Formula, Symmetry, Method, Remark, net magnetization [μB per atom]
Co-Rh-Ga compound Co11RhGa24, "I4/mmm, tetragonal", r2SCAN, the magnetic order is undecided, 0.1
Pb2BiAsTe2, "C2/c, monoclinic", r²SCAN+rVV10, -, 0.0